Relaxed structures from a DFT study of Sr on Al's site in InAl3As4 (P-43m)

They can include metastable forms and reference structures, such as a clean host or a free molecule. Learned potentials proposed many of the starting structures, and made any amorphous part.

A periodic cell (Al17As24In6Sr, charge -1), relaxed in HSE06:
48
Lattice="-5.7807 -5.7807 5.7807 -5.7807 5.7807 5.7807 -5.7807 0 -11.5614" pbc="T T T"
As -10.103 -1.589 -7.222
As -7.527 1.274 -7.104
Al -8.598 -2.951 -5.797
In -5.792 -0.06 -5.755
Al -8.75 2.829 -5.756
As -9.842 -4.478 -4.433
As -7.278 -1.545 -4.226
As -10.099 1.484 -4.224
Sr -11.582 -2.809 -2.871
Al -2.892 -0.015 -2.891
Al -8.576 0.072 -2.863
Al -11.566 2.893 -2.889
Al -5.782 -2.89 -2.838
As -13.032 1.484 -1.553
As -7.287 -4.3 -1.502
As -4.278 -1.495 -1.483
As -7.204 1.585 -1.516
As -10.042 4.279 -1.523
As -9.754 -1.282 -1.284
In -11.531 0.038 0.027
In -5.801 0.001 0.006
Al -8.669 2.899 -0.016
Al -8.579 -2.87 0.06
As -13.022 -1.581 1.438
As -10.02 -4.306 1.469
As -1.518 -1.499 1.519
As -4.277 1.482 1.503
As -10.06 1.564 1.535
As -7.285 4.289 1.479
As -7.254 -1.483 1.583
Al -11.511 -2.893 2.815
Al -14.368 -0.078 2.841
Al -5.784 2.896 2.838
Al -2.982 -0.087 2.933
Al -8.67 0.044 2.891
Al -5.836 -2.895 2.962
As -10.088 -1.486 4.195
As -7.283 1.569 4.244
As -4.281 4.235 4.229
As -7.325 -4.305 4.31
Al -8.764 -2.871 5.721
In -5.804 0.038 5.744
In -11.54 0 5.77
Al -8.675 2.9 5.798
In -5.764 5.73 5.755
As -7.582 -1.279 7.053
As -10.137 1.582 7.297
Al -8.764 0.067 8.638

A periodic cell (Al17As24In6Sr, atomic moments summing to 0.5 μB), relaxed in HSE06:
48
Lattice="-5.7807 -5.7807 5.7807 -5.7807 5.7807 5.7807 -5.7807 0 -11.5614" pbc="T T T"
As -7.468 1.336 -7.212
Al -8.652 -2.976 -5.801
In -5.828 -0.053 -5.811
Al -8.764 2.796 -5.81
As -9.948 -4.412 -4.371
As -7.287 -1.558 -4.267
As -10.12 1.461 -4.259
Al -8.528 0.117 -2.953
Al -5.79 -2.886 -2.852
Al -2.899 -0.028 -2.906
Al -11.58 2.877 -2.903
Sr -11.396 -2.564 -2.621
As -13.074 1.467 -1.576
As -7.292 -4.317 -1.529
As -4.283 -1.511 -1.502
As -7.201 1.578 -1.513
As -10.065 4.263 -1.542
As -9.515 -1.022 -1.008
In -5.776 -0.005 0
Al -8.675 2.912 -0.037
Al -8.529 -2.964 0.114
In -11.641 0.088 0.087
As -13.075 -1.605 1.438
As -10.063 -4.326 1.465
As -1.526 -1.518 1.51
As -4.288 1.483 1.5
As -10.048 1.56 1.522
As -7.293 4.269 1.48
As -7.238 -1.479 1.577
Al -11.511 -2.874 2.818
Al -14.424 -0.068 2.822
Al -5.811 -2.922 2.947
Al -2.972 -0.08 2.904
Al -8.673 0.03 2.895
Al -5.788 2.886 2.855
As -10.078 -1.493 4.205
As -4.304 4.254 4.244
As -7.33 -4.313 4.278
As -4.314 -1.583 4.314
As -7.294 1.544 4.25
Al -8.752 -2.905 5.719
In -5.84 -0.018 5.737
In -11.557 -0.025 5.76
Al -8.681 2.887 5.788
In -5.793 5.749 5.769
As -7.518 -1.4 7.107
As -10.132 1.546 7.267
Al -8.769 0.012 8.597

A periodic cell (Al17As24In6Sr, charge +1, atomic moments summing to 1.1 μB), relaxed in HSE06 with forces of up to 0.10 eV/Å left:
48
Lattice="-5.7807 -5.7807 5.7807 -5.7807 5.7807 5.7807 -5.7807 0 -11.5614" pbc="T T T"
As -7.285 -1.496 -10.019
As -7.735 1.07 -6.842
Al -8.52 -2.85 -5.875
In -5.673 -0.085 -5.665
Al -8.788 2.929 -5.663
As -9.581 -4.694 -4.687
As -7.268 -1.541 -4.214
As -10.095 1.456 -4.211
Sr -11.555 -3.443 -2.873
Al -2.87 -0.031 -2.885
Al -11.546 2.898 -2.882
Al -8.608 0.033 -2.836
As -7.243 -4.284 -1.482
As -9.898 -1.483 -1.481
As -4.259 -1.51 -1.493
As -12.994 1.458 -1.548
As -7.223 1.542 -1.5
As -10.019 4.28 -1.528
Al -8.586 -2.842 0.02
In -11.456 -0.023 -0.041
In -5.78 -0.022 0
Al -8.636 2.89 0.007
As -12.95 -1.576 1.447
As -9.973 -4.269 1.501
As -10.027 1.514 1.502
As -4.277 1.497 1.498
As -7.258 4.271 1.506
As -7.246 -1.497 1.56
Al -11.494 -2.927 2.877
Al -5.811 -2.93 2.916
Al -14.25 -0.117 2.919
Al -3.057 -0.119 2.877
Al -8.652 0.014 2.896
Al -11.511 2.854 2.918
Al -5.793 2.854 2.88
As -10.053 -1.5 4.233
As -4.251 4.236 4.231
As -7.332 -4.27 4.294
As -4.356 -1.58 4.348
As -7.278 1.513 4.292
In -5.843 5.7 5.681
Al -8.714 -2.842 5.776
In -11.517 -0.023 5.791
In -5.845 -0.021 5.832
Al -8.666 2.889 5.791
As -7.402 -1.48 7.273
As -10.077 1.54 7.296
Al -8.693 0.032 8.632

A periodic cell (Al17As24In6Sr, charge +3), relaxed in HSE06 with forces of up to 0.11 eV/Å left:
48
Lattice="-5.7807 -5.7807 5.7807 -5.7807 5.7807 5.7807 -5.7807 0 -11.5614" pbc="T T T"
As -7.242 -1.488 -9.997
As -10.091 -1.639 -7.239
As -7.684 0.994 -6.717
In -11.454 0.086 -5.883
Al -8.612 -2.877 -5.67
In -5.53 -0.072 -5.717
In -11.566 -5.663 -5.649
Al -8.814 2.874 -5.583
As -7.147 -1.534 -4.271
As -10.136 1.443 -4.128
As -9.985 -3.951 -3.892
Al -5.791 2.848 -2.955
Sr -12.783 -2.844 -2.859
Al -8.557 -0.055 -2.943
Al -2.83 -0.021 -2.9
Al -11.582 2.906 -2.794
As -9.92 -1.811 -1.802
As -9.948 4.252 -1.556
As -4.206 -1.525 -1.549
As -7.226 1.457 -1.526
As -15.806 -1.439 -1.419
As -13.064 1.492 -1.445
Al -8.548 -2.952 -0.06
In -11.527 -0.15 -0.123
In -5.672 -0.001 -0.028
Al -8.589 2.862 -0.044
As -7.261 -1.459 1.43
As -10.005 1.418 1.365
As -9.947 -4.229 1.513
As -13.06 -1.507 1.48
As -7.238 4.27 1.482
As -4.189 1.545 1.562
Al -8.634 0.006 2.821
Al -5.873 -2.862 2.86
Al -2.982 -0.142 2.941
Al -14.351 0.055 2.938
Al -11.46 2.81 2.854
Al -5.748 2.957 2.902
As -10.092 -1.488 4.136
As -7.279 1.554 4.212
As -7.263 -4.261 4.3
As -12.911 1.466 4.287
Al -8.79 -2.882 5.625
In -11.464 -0.04 5.791
Al -8.611 2.934 5.766
As -7.787 -0.931 6.77
As -10.099 1.635 7.26
Al -8.813 0.213 8.717

A periodic cell (Al17As24In6Sr, charge +2, atomic moments summing to 1.6 μB), relaxed in HSE06:
48
Lattice="-5.7807 -5.7807 5.7807 -5.7807 5.7807 5.7807 -5.7807 0 -11.5614" pbc="T T T"
As -7.665 1.059 -6.903
In -5.624 -0.089 -5.753
In -11.501 -5.744 -5.732
Al -8.678 -2.958 -5.738
Al -8.816 2.87 -5.679
As -7.266 -1.529 -4.29
As -10.041 -4.25 -4.202
As -10.136 1.459 -4.188
Al -2.858 -0.04 -2.905
Al -8.519 0.088 -2.934
Al -11.611 2.894 -2.858
Sr -11.984 -2.589 -2.599
As -10.01 4.236 -1.562
As -7.254 -4.303 -1.544
As -4.243 -1.519 -1.521
As -13.088 1.482 -1.509
As -7.18 1.544 -1.51
As -9.676 -1.233 -1.232
In -5.73 -0.02 -0.02
In -11.592 0.055 0.048
Al -8.628 2.885 -0.042
Al -8.517 -2.955 0.063
As -9.999 -4.285 1.497
As -13.066 -1.547 1.452
As -7.232 -1.47 1.525
As -10.017 1.533 1.491
As -4.248 1.494 1.515
As -7.263 4.264 1.47
Al -11.532 -2.888 2.816
Al -2.989 -0.16 2.843
Al -14.433 -0.003 2.842
Al -5.846 -2.915 2.906
Al -8.656 0.004 2.864
Al -11.532 2.887 2.901
Al -5.772 2.898 2.854
As -10.086 -1.489 4.181
As -7.284 1.527 4.236
As -7.277 -4.334 4.282
As -4.311 -1.626 4.296
As -4.271 4.258 4.27
Al -8.78 -2.961 5.637
In -11.548 -0.023 5.745
In -5.707 0.036 5.684
Al -8.652 2.891 5.77
As -7.714 -1.126 6.864
As -10.132 1.568 7.237
As -7.259 4.266 7.26
Al -8.821 0.116 8.683

A periodic cell (Al17As24In6Sr, atomic moments summing to 0.5 μB), relaxed in DD-RSH-CAM:
48
Lattice="-5.7807 -5.7807 5.7807 -5.7807 5.7807 5.7807 -5.7807 0 -11.5614" pbc="T T T"
Al -8.695 -0.068 -8.622
As -10.043 -1.597 -7.23
As -7.388 1.407 -7.248
Al -8.619 -3.007 -5.764
In -5.798 -0.015 -5.798
Al -8.727 2.77 -5.787
In -11.544 5.768 -5.763
As -9.969 -4.361 -4.303
As -7.259 -1.553 -4.27
As -13.065 4.26 -4.261
As -10.083 1.438 -4.213
Sr -11.576 -2.353 -2.882
Al -8.524 0.042 -2.883
Al -2.892 -0.046 -2.892
Al -11.564 2.871 -2.888
Al -5.783 -2.896 -2.849
As -13.042 1.438 -1.56
As -7.294 -4.316 -1.519
As -4.269 -1.525 -1.486
As -7.201 1.56 -1.505
As -10.057 4.259 -1.52
As -9.617 -1.224 -1.128
In -5.776 -0.012 0.008
Al -8.676 2.885 -0.028
Al -8.538 -2.966 0.116
In -11.574 0.015 0.055
As -13.082 -1.59 1.448
As -10.041 -4.326 1.499
As -10.057 1.542 1.527
As -4.27 1.463 1.522
As -7.292 4.256 1.485
As -7.233 -1.489 1.588
Al -11.538 -2.887 2.817
Al -14.434 -0.062 2.841
Al -5.78 2.886 2.849
Al -8.671 0.02 2.887
Al -5.809 -2.889 2.962
As -10.108 -1.489 4.187
As -7.303 -4.329 4.279
As -7.29 1.541 4.254
As -4.301 4.225 4.275
Al -8.809 -2.971 5.66
In -5.758 0.018 5.72
In -11.565 -0.013 5.769
Al -8.667 2.888 5.809
As -7.738 -1.207 6.892
As -10.141 1.56 7.285
Al -8.822 0.048 8.67

A periodic cell (Al17As24In6Sr, charge -1), relaxed in DD-RSH-CAM:
48
Lattice="-5.7807 -5.7807 5.7807 -5.7807 5.7807 5.7807 -5.7807 0 -11.5614" pbc="T T T"
As -7.295 -1.496 -10.043
As -10.096 -1.597 -7.224
As -7.542 1.281 -7.109
Al -8.587 -2.95 -5.798
In -5.789 -0.024 -5.76
Al -8.763 2.829 -5.756
As -9.826 -4.476 -4.431
As -7.268 -1.531 -4.237
As -10.094 1.48 -4.217
Al -5.781 -2.89 -2.85
Sr -11.579 -2.815 -2.87
Al -2.892 -0.018 -2.892
Al -8.567 0.072 -2.857
Al -11.566 2.892 -2.889
As -13.035 1.479 -1.558
As -7.285 -4.296 -1.504
As -4.274 -1.506 -1.489
As -7.201 1.585 -1.51
As -10.047 4.282 -1.522
As -9.746 -1.286 -1.285
In -11.545 0.015 0.014
In -5.789 -0.004 0.003
Al -8.675 2.898 -0.016
Al -8.572 -2.867 0.062
As -13.031 -1.59 1.44
As -10.014 -4.294 1.478
As -4.279 1.485 1.504
As -10.068 1.551 1.526
As -7.288 4.278 1.486
As -7.251 -1.48 1.582
Al -11.513 -2.889 2.822
Al -14.365 -0.082 2.845
Al -2.986 -0.089 2.931
Al -8.67 0.045 2.89
Al -5.783 2.893 2.85
Al -5.833 -2.893 2.956
As -10.091 -1.481 4.196
As -4.291 4.249 4.237
As -7.332 -4.295 4.3
As -7.275 1.553 4.253
Al -8.77 -2.868 5.717
In -11.553 -0.004 5.772
In -5.792 0.016 5.761
Al -8.667 2.898 5.796
In -5.77 5.761 5.759
As -7.591 -1.285 7.057
As -10.14 1.582 7.289
Al -8.773 0.069 8.633

A periodic cell (Al17As24In6Sr, atomic moments summing to 0.5 μB), relaxed in DD-RSH-CAM:
48
Lattice="-5.7807 -5.7807 5.7807 -5.7807 5.7807 5.7807 -5.7807 0 -11.5614" pbc="T T T"
As -7.478 1.327 -7.206
Al -8.646 -2.972 -5.814
In -5.809 -0.025 -5.787
Al -8.767 2.799 -5.815
As -9.926 -4.403 -4.367
As -7.286 -1.557 -4.274
As -10.108 1.476 -4.244
Al -8.528 0.108 -2.951
Al -5.797 -2.888 -2.854
Al -2.894 -0.036 -2.902
Al -11.586 2.885 -2.902
Sr -11.414 -2.583 -2.63
As -13.078 1.464 -1.588
As -7.304 -4.318 -1.535
As -4.284 -1.519 -1.505
As -7.2 1.57 -1.516
As -10.074 4.267 -1.533
As -9.536 -1.027 -1.017
In -5.768 -0.003 0.002
Al -8.679 2.905 -0.043
Al -8.53 -2.956 0.105
In -11.654 0.106 0.098
As -13.076 -1.609 1.436
As -10.046 -4.313 1.48
As -4.28 1.486 1.503
As -10.044 1.561 1.53
As -7.299 4.263 1.474
As -7.238 -1.482 1.572
Al -11.514 -2.873 2.821
Al -14.428 -0.08 2.822
Al -5.797 2.879 2.85
Al -5.817 -2.922 2.947
Al -2.971 -0.09 2.901
Al -8.672 0.021 2.897
As -10.088 -1.491 4.21
As -4.312 4.248 4.237
As -7.33 -4.317 4.28
As -4.318 -1.584 4.311
As -7.286 1.528 4.254
Al -8.752 -2.9 5.715
In -11.566 -0.01 5.765
In -5.807 -0.009 5.762
Al -8.678 2.881 5.781
In -5.777 5.766 5.775
As -7.515 -1.398 7.103
As -10.132 1.55 7.27
As -7.305 4.265 7.276
Al -8.775 0.004 8.589

A periodic cell (Al17As24In6Sr, charge +1, atomic moments summing to 1.1 μB), relaxed in DD-RSH-CAM:
48
Lattice="-5.7807 -5.7807 5.7807 -5.7807 5.7807 5.7807 -5.7807 0 -11.5614" pbc="T T T"
As -7.279 -1.494 -10.03
As -7.727 1.069 -6.841
Al -8.511 -2.85 -5.876
In -5.649 -0.067 -5.659
Al -8.793 2.919 -5.664
As -9.577 -4.686 -4.681
As -7.258 -1.533 -4.221
As -10.094 1.454 -4.204
Sr -11.554 -3.437 -2.869
Al -2.866 -0.04 -2.877
Al -11.546 2.901 -2.883
Al -8.606 0.028 -2.833
As -13.007 1.46 -1.564
As -7.256 -4.281 -1.492
As -9.895 -1.476 -1.465
As -4.262 -1.518 -1.494
As -7.223 1.538 -1.5
As -10.016 4.274 -1.523
Al -8.582 -2.838 0.027
In -11.495 -0.028 -0.044
In -5.77 -0.01 0.003
Al -8.639 2.878 0.011
As -9.958 -4.264 1.516
As -12.957 -1.594 1.455
As -10.036 1.497 1.496
As -4.267 1.497 1.511
As -7.263 4.263 1.509
As -7.239 -1.491 1.557
Al -11.49 -2.929 2.885
Al -5.809 -2.93 2.909
Al -14.255 -0.125 2.917
Al -3.046 -0.127 2.88
Al -8.656 0.008 2.896
Al -11.511 2.848 2.911
Al -5.79 2.853 2.885
As -10.063 -1.494 4.243
As -4.258 4.24 4.241
As -7.338 -4.257 4.287
As -4.347 -1.593 4.34
As -7.281 1.509 4.288
In -5.847 5.736 5.678
Al -8.72 -2.839 5.777
In -11.541 -0.012 5.787
In -5.824 -0.018 5.816
Al -8.666 2.885 5.79
As -7.399 -1.473 7.258
As -10.08 1.534 7.292
Al -8.701 0.022 8.623

A periodic cell (Al17As24In6Sr, charge +3), relaxed in DD-RSH-CAM with forces of up to 0.10 eV/Å left:
48
Lattice="-5.7807 -5.7807 5.7807 -5.7807 5.7807 5.7807 -5.7807 0 -11.5614" pbc="T T T"
As -7.245 -1.495 -9.989
As -10.086 -1.637 -7.237
As -7.692 1.004 -6.726
In -11.451 0.098 -5.887
In -11.615 -5.687 -5.696
Al -8.602 -2.879 -5.668
In -5.555 -0.094 -5.72
Al -8.805 2.884 -5.583
As -7.134 -1.552 -4.26
As -10.123 1.444 -4.13
As -9.989 -3.941 -3.888
Al -5.781 2.851 -2.957
Sr -12.758 -2.84 -2.858
Al -8.553 -0.07 -2.946
Al -2.846 -0.019 -2.904
Al -11.567 2.904 -2.792
As -9.915 -1.836 -1.826
As -9.944 4.256 -1.553
As -4.206 -1.517 -1.528
As -7.235 1.465 -1.54
As -15.794 -1.438 -1.425
As -13.043 1.489 -1.438
Al -8.561 -2.953 -0.058
In -11.485 -0.138 -0.102
In -5.724 -0.005 -0.033
Al -8.582 2.869 -0.042
As -7.269 -1.474 1.445
As -9.98 1.432 1.386
As -9.966 -4.242 1.498
As -13.048 -1.501 1.477
As -4.197 1.53 1.55
As -7.241 4.272 1.492
Al -8.627 0.001 2.838
Al -5.856 -2.869 2.857
Al -2.984 -0.137 2.938
Al -14.353 0.06 2.932
Al -11.444 2.815 2.872
Al -5.734 2.958 2.893
As -10.104 -1.477 4.151
As -7.268 1.562 4.208
As -7.286 -4.242 4.288
As -12.924 1.481 4.28
Al -8.801 -2.871 5.636
In -11.513 -0.025 5.779
Al -8.611 2.924 5.771
As -7.775 -0.932 6.779
As -10.097 1.614 7.256
Al -8.797 0.214 8.724

A periodic cell (Al17As24In6Sr, charge +2, atomic moments summing to 1.6 μB), relaxed in DD-RSH-CAM:
48
Lattice="-5.7807 -5.7807 5.7807 -5.7807 5.7807 5.7807 -5.7807 0 -11.5614" pbc="T T T"
As -7.645 1.06 -6.893
In -11.538 -5.765 -5.771
Al -8.674 -2.964 -5.749
In -5.599 -0.095 -5.72
Al -8.802 2.873 -5.684
As -10.03 -4.295 -4.252
As -7.271 -1.537 -4.288
As -10.124 1.477 -4.186
Al -2.869 -0.038 -2.899
Al -8.519 0.089 -2.938
Al -11.608 2.898 -2.854
Sr -11.956 -2.632 -2.64
As -10.008 4.239 -1.558
As -7.257 -4.309 -1.544
As -4.254 -1.521 -1.518
As -13.078 1.48 -1.512
As -7.194 1.548 -1.508
As -9.669 -1.249 -1.246
In -11.581 0.02 0.028
In -5.745 -0.013 -0.02
Al -8.636 2.887 -0.036
Al -8.515 -2.958 0.063
As -9.996 -4.272 1.514
As -13.062 -1.553 1.46
As -7.241 -1.468 1.527
As -10.024 1.524 1.488
As -4.248 1.494 1.512
As -7.269 4.265 1.478
Al -11.535 -2.885 2.83
Al -14.433 -0.008 2.838
Al -5.848 -2.902 2.911
Al -2.986 -0.147 2.853
Al -8.66 0.007 2.869
Al -11.537 2.88 2.902
Al -5.769 2.897 2.85
As -10.094 -1.479 4.191
As -7.296 1.54 4.235
As -7.297 -4.317 4.275
As -4.311 -1.617 4.299
As -4.264 4.251 4.258
Al -8.783 -2.942 5.649
In -5.697 0.067 5.68
In -11.548 -0.011 5.764
Al -8.664 2.896 5.778
As -7.696 -1.117 6.867
As -10.133 1.578 7.255
As -7.27 4.264 7.269
Al -8.811 0.116 8.681
